Computed values

With r²SCAN, we obtain for La₆Ag₆BiSb₅ (space group P-62m, #189) (near pair) an energy of the pair relative to the two isolated defects of -0.007 eV.
With r²SCAN, we obtain for Mg5PbNb2Ir8 (space group Fmm2) (close pair) (remark: doubtful) an energy of the pair relative to the two isolated defects of 0.839 eV.
With DFT-LDA, we obtain for Mg5SbZn3S9 (space group P1) (close pair) (remark: doubtful: it includes the strain energy of another functional's geometry) an energy of the pair relative to the two isolated defects of -1.407 eV.
Calculations on Mg₆FePd₅In₂ (space group C2/m, #12) (intermediate defect pair) with PET-OMat-S (machine-learned potential) yield an energy of the pair relative to the two isolated defects of 0.067 eV.
Calculations on YMg₇C₈N₁₆ (space group C2/m, #12) (intermediate defect pair) with HISS (remark: doubtful: it includes the strain energy of another functional's geometry) yield an energy of the pair relative to the two isolated defects of -2.654 eV.
With HISS, we obtain for Sr6Au9Ag3Al10Cd2 (space group P2) (far pair) (remark: doubtful: it includes the strain energy of another functional's geometry) an energy of the pair relative to the two isolated defects of 0.028 eV.
With r²SCAN, we obtain for InGa₇AsP₇ (space group Pmm2, #25) (near pair) (remark: doubtful: the cells may differ in a second way, such as a distortion that only some of them made, so their differences needn't come from the stated change) an energy of the pair relative to the two isolated defects of -0.002 eV.
With GGA-PBEsol, we obtain for V₈CdIr₇ (space group C2/m, #12) (pair in the far arrangement) (remark: doubtful: the cell, or its vacuum, may be too small for this result) an energy of the pair relative to the two isolated defects of 0.265 eV.
Calculations on MnRu₇Si₄ (space group Cm, #8) (intermediate defect pair) with PET-OMat-S (machine-learned potential) yield an energy of the pair relative to the two isolated defects of -0.098 eV.
Calculations on Hf₉Se₂S₁₆ (space group R3m, #160) (pair in the far arrangement) with r²SCAN+D3(BJ) yield an energy of the pair relative to the two isolated defects of -0.006 eV.
Calculations on K₄Y₂Sb₂Se₇I (space group P1, #1) (intermediate defect pair) with r²SCAN (remark: doubtful) yield an energy of the pair relative to the two isolated defects of -0.606 eV.
Calculations on Nb₂Mo₂O₉N (space group P1, #1) (near pair) with PET-OMAD-S (machine-learned potential) yield an energy of the pair relative to the two isolated defects of -0.840 eV.
With DFT-LDA, we obtain for Sr2Cu7AgAs4 (space group Pm) (middle pair) (remark: doubtful: it includes the strain energy of another functional's geometry) an energy of the pair relative to the two isolated defects of -0.048 eV.
Calculations on BeZn₈Te₉ (space group R3m, #160) (pair in the far arrangement) with PET-MAD-S 1.6+D3(BJ) (machine-learned potential) yield an energy of the pair relative to the two isolated defects of -0.045 eV.
With rev-vdW-DF2, we obtain for Pd₉Te₁₆N₂ (space group R3m, #160) (pair in the far arrangement) (remark: doubtful: it includes the strain energy of another functional's geometry) an energy of the pair relative to the two isolated defects of -0.124 eV.
With PET-OMAD-S (machine-learned potential), we obtain for HfSc₈Ge₃N₃ (space group Cm, #8) (intermediate defect pair) an energy of the pair relative to the two isolated defects of 0.086 eV.
With TM, we obtain for La₃Y₆In₉Bi₂Te₁₆ (space group P1, #1) (near pair) (remark: doubtful: it includes the strain energy of another functional's geometry) an energy of the pair relative to the two isolated defects of 0.168 eV.
Calculations on Rb₂Sr₄Bi₂O₉F (space group Cm, #8) (pair in the far arrangement) with r²SCAN (remark: doubtful: the cells may differ in a second way, such as a distortion that only some of them made, so their differences needn't come from the stated change) yield an energy of the pair relative to the two isolated defects of -1.682 eV.
Calculations on Ti₈Al₇Ge (space group Fmmm, #69) (intermediate defect pair) with SOGGA (remark: doubtful: it includes the strain energy of another functional's geometry) yield an energy of the pair relative to the two isolated defects of 0.045 eV.
Calculations on ScAg₃As₂O₇N (space group Cm, #8) (pair in the far arrangement) with r²SCAN (remark: doubtful: the reference from which the result counts may be unsound) yield an energy of the pair relative to the two isolated defects of -0.467 eV.
With TM, we obtain for Pb₆Sn₂Se₂AsTe₅ (space group Cm, #8) (near pair) (remark: doubtful: it includes the strain energy of another functional's geometry) an energy of the pair relative to the two isolated defects of -0.155 eV.
With r²SCAN+SOC, we obtain for K₆Pt₃Ge₂C₁₆N₁₈ (space group C2/m, #12) (intermediate defect pair) (remark: doubtful: it includes the strain energy of another functional's geometry) an energy of the pair relative to the two isolated defects of -2.919 eV.
Calculations on Rb₆Zn₃PTe₅ (space group P1, #1) (intermediate defect pair) with SevenNet-l3i5 (machine-learned potential) yield an energy of the pair relative to the two isolated defects of 0.075 eV.
Calculations on Hf₃Zr₁₃W₂P₁₈ (space group P1, #1) (intermediate defect pair) with GGA-PBEsol (remark: doubtful) yield an energy of the pair relative to the two isolated defects of -0.395 eV.